Mg2CrBiO6 (Cmcm) was studied in PBE+U, where its largest atomic spin magnetic moment equals 1.020 μB. β-P4S5 (under uniaxial strain of +1.5% in the [001] direction) was studied in rev-vdW-DF2 (remark: doubtful), where its harmonic mean of the directional hole effective masses equals 1.571 m0. A sheet of Mo2Se2TeS (+1.5% biaxial strain in its plane) was studied in RPBE, where its vacuum work function equals 4.92 eV. xenotime YPO4 (I41/amd) was studied in GGA-PBEsol, where its softest optical mode frequency at q = 0 (negative if unstable) equals 111.4 cm-1. TiSiC2 (R3m) (under uniaxial strain of -1.6% in the [0001] direction) was studied in HSE06+D3(BJ), where its calculated Eg equals 2.11 eV. Within GGA-PBE, B20 FeSi is found to have a ΔEf of -0.46 eV per atom. Measurements on it find a formation enthalpy of -19.2 kcal/mol (FeSi type). HfTiO4 (I-4m2) (under an applied pressure of 5 GPa) was studied in SevenNet-0 (machine-learned potential) (remark: without LO-TO splitting), where its highest Γ-point phonon frequency equals 649 cm-1. Within EAM (force field), WCoCuAl (P4mm) (under uniaxial strain of +2% in the [100] direction) is found to have a volume per atom of 13.9 Å3/atom. Within PBE+D4, BN (F-43m) (under uniaxial strain of -1.5% in the [111] direction) is found to have a softest optical mode frequency at q = 0 (negative if unstable) of 1049 cm-1. Within GGA-PBE, Ni3Ga2Sn2 (Cm) is found to have an electronic density of states near the Fermi level (within about 0.2 eV) of 0.480 states/eV per atom. Cs3Bi2Br9 (P-3m1) (under uniaxial strain of +4.5% in the [1-100] direction) was studied in r²SCAN, where its average high-frequency dielectric constant equals 3.619 and its static refractive index n(0) averaged over directions equals 1.902. Within HSE06@PBE, ZrWO5 (I4mm) is found to have a calculated Eg of 3.19 eV. GaAlNAs (P3m1) (-3% (0001) biaxial strain) was studied in revPBE+D3, where its electronic density of states near the Fermi level (within about 0.2 eV) equals 0.173 states/eV per atom. TiO2 (P42/mnm) (on the lattice of SnO2) was studied in rigid-ion Morse (force field) (remark: without LO-TO splitting), where its highest Γ-point phonon frequency equals 734 cm-1. When unstrained TiO2 (rutile, P42/mnm) is measured, the highest zone-centre phonon is 826 cm⁻¹ (Raman-active B2g mode). wurtzite AlSb (P63mc) (-1.5% biaxial strain in the (0001) plane) was studied in GLLB-SC, where its CBM effective mass equals 0.31 m0. In experiments on unstrained AlSb (F-43m), the electron mass is 0.3 m_e (approximate). Within SevenNet-l3i5 (machine-learned potential), PtV2P2Br2 (C2/m) is found to have a bulk modulus B of 84 GPa. Within DFT-LDA, SnO (Fm-3m) (remark: doubtful: it includes the strain energy of another functional's geometry) is found to have a ΔEf of -1.07 eV per atom. In experiments on SnO (P4/nmm), the formation enthalpy is -286 kJ/mol, or -1.482 eV/atom (298 K). Within SCAN, CTiO4 (Cmmm) is found to have a calculated Eg of 0.00 eV. V2NbTa2C5 (Imm2) was studied in PET-OMAD-S (machine-learned potential), where its G_VRH equals 150.0 GPa, its VRH Young's modulus equals 384.1 GPa, its νH equals 0.280, its speed of sound (longitudinal, polycrystalline) equals 6.978 km/s, its transverse acoustic velocity vT in polycrystalline form equals 3.855 km/s and its elastic Debye temperature θD equals 590.7 K. TiOs (Pm-3m) (in the unit cell of HfOs) was studied in PW91, where its electronic density of states near the Fermi level (within about 0.2 eV) equals 0.199 states/eV per atom and its average electron speed at the Fermi level equals 6.205 10⁵ m/s. Within DFT-LDA, alpha-Zr (P63/mmc) is found to have a softest optical mode frequency at q = 0 (negative if unstable) of 50.97 cm-1. Within GGA-PBEsol, Pb2FeNbO6 (P4/mmm) (remark: doubtful) is found to have a volume per atom of 12.4 Å3/atom. SnZn2Se2Te (P-3m1) was studied in GGA-PBEsol, where its ΔEf equals -0.34 eV per atom. Within GGA-PBE, Mg3ZnSi2O8 (R-3m) (+2.4% biaxial strain in the (0001) plane) is found to have a CBM effective mass of 0.34 m0.